Computed values

| Crystal | Symmetry | Case | Functional | Remark | Result |
|---|---|---|---|---|---|
| monoclinic ZrO2 | P21/c | Ta on Zr's site next to a vacancy of O, charge 0, spin 1/2, on the O site with 4 Zr at a mean 2.21 Å, about C1 symmetry, nucleus: Zr with 7 O at 2.05 to 2.27 Å, 3.42 Å from the atom with the most spin | HSE06 | hardly checked against measurements for such a metal; the isotropic part is numerically unsure by about 3 MHz; the isotropic part lacks core polarization | a_iso(⁹¹Zr) -8.06 MHz |
| H-occupied O vacancy in amorphous In-Ti oxide with In:Ti = 5:1 | - | charge 0, with H bonded to Ti at 1.75 Å, In at 1.99 Å, and 2.11 Å from the nearest O | r2SCAN | a learned potential made the glass | Bader charge of H -0.49 e |
| gas-phase ligand metathesis Ta(N(CH₃)₂)5 + SiH₂Cl₂ ⟶ Ta(N(CH₃)₂)4Cl + SiH₂ClN(CH₃)₂ | - | - | transition-state theory with Eckart tunneling on r2SCAN-D4//ωB97X-D3(BJ) | not checked against measurements; overstated, as the saddle lies below the reactants | common logarithm of the high-pressure limiting rate coefficient in cm³ molecule⁻¹ s⁻¹ at 100 °C -19.3; common logarithm of the high-pressure limiting rate coefficient in cm³ molecule⁻¹ s⁻¹ at 200 °C -18.7; common logarithm of the high-pressure limiting rate coefficient in cm³ molecule⁻¹ s⁻¹ at 300 °C -18.3; common logarithm of the high-pressure limiting rate coefficient in cm³ molecule⁻¹ s⁻¹ at 400 °C -18.0 |
| Hf₀.₅Zr₀.₅O₂:Er (Pca2₁, 6.25% cation-site substitution, 1.56% of O sites vacant for charge balance) | - | (111) film at 0% biaxial strain, one quasi-random Hf15Zr15Er2O63 cell, uniform polarization reversal with oxygen crossing the cation planes, through Pbcm | r2SCAN+rVV10 | - | mean displacement of the anion sublattice relative to the cation sublattice 0.706 Å; Z* of an anion averaged over its travel -2.02 e |